First-principles data

A dilute Al solute in CaMg2Au (space group Cmcm) was studied in r²SCAN (remark: it replaces Mg), where its solution energy at the solubility limit equals 0.18 eV and its solute misfit volume equals -9.5 Å³ per solute atom.
Within r²SCAN, Al in dilute solid solution in VNbP (space group No. 62) (remark: it replaces P) is found to have a solution energy at the solubility limit of 0.14 eV and a solute misfit volume of 4.9 Å³ per solute atom.
Au in dilute solid solution in alpha-titanium silicon carbide was studied in r²SCAN (remark: it replaces Si), where its solution energy at the solubility limit equals 0.31 eV and its solute misfit volume equals 5.8 Å³ per solute atom.
Cu in dilute solid solution in AgTi2 (space group No. 139) was studied in r²SCAN (remark: it replaces Ag), where its solution energy at the solubility limit equals 0.24 eV and its solute misfit volume equals -5.3 Å³ per solute atom.
Within r²SCAN, dilute B on the Si site in Rh3ScSi7 (space group No. 167) is found to have a solution energy at the solubility limit of 1.40 eV and a solute misfit volume of -6.5 Å³ per solute atom.
A dilute Ru solute in L10 NiPt (space group P4/mmm) was studied in r²SCAN (remark: it replaces Ni), where its solution energy at the solubility limit equals 0.42 eV, its solute misfit volume equals 3.7 Å³ per solute atom and its impurity moment μ_imp equals 1.4 Bohr magnetons.
Ru in dilute solid solution in delta-dinickel silicide was studied in r²SCAN (remark: it replaces Ni), where its solution energy at the solubility limit equals 0.11 eV and its solute misfit volume equals 4.1 Å³ per solute atom.
Fe in dilute solid solution in CsCl-type ruthenium aluminide was studied in r²SCAN (remark: it replaces Al), where its solution energy at the solubility limit equals 0.15 eV, its solute misfit volume equals -0.9 Å³ per solute atom and its impurity moment μ_imp equals 2.9 Bohr magnetons.
Within r²SCAN, a dilute Ru solute in FeAl6 (space group Cmcm) (remark: it replaces Fe) is found to have a solution energy at the solubility limit of 0.01 eV and a solute misfit volume of 5.9 Å³ per solute atom.
Within r²SCAN, Ag in dilute solid solution in TiHf2N2 (space group No. 12) (remark: it replaces Ti) is found to have a solution energy at the solubility limit of 2.67 eV and a solute misfit volume of 3.7 Å³ per solute atom.
Within r²SCAN, a dilute Ag solute in RuO2 (space group P42/mnm) (remark: it replaces Ru) is found to have a solution energy at the solubility limit of 1.72 eV, a solute misfit volume of 6.1 Å³ per solute atom and an impurity moment μ_imp of 0.1 Bohr magnetons.
Within r²SCAN, Mo in dilute solid solution in ε-SnCu3 (space group No. 59) (remark: it replaces Cu) is found to have a solution energy at the solubility limit of 1.53 eV and a solute misfit volume of 5.6 Å³ per solute atom.
Within r²SCAN, a dilute Mg solute in L10 CoPt (space group P4/mmm) (remark: it replaces Co) is found to have a solution energy at the solubility limit of 0.59 eV and a solute misfit volume of 4.7 Å³ per solute atom.
Sb in dilute solid solution in L21 AlMnCu2 was studied in r²SCAN (remark: it replaces Al), where its solution energy at the solubility limit equals 1.08 eV and its solute misfit volume equals 9.6 Å³ per solute atom.
A dilute Ti solute in Mn2Ge (space group P63/mmc) was studied in r²SCAN (remark: it replaces Mn), where its solution energy at the solubility limit equals 0.40 eV, its solute misfit volume equals 0.8 Å³ per solute atom and its impurity moment μ_imp equals 0.6 Bohr magnetons.
Al in dilute solid solution in IrRu7O16 (space group No. 71) was studied in r²SCAN (remark: it replaces Ru), where its solution energy at the solubility limit equals 0.60 eV and its solute misfit volume equals -4.3 Å³ per solute atom.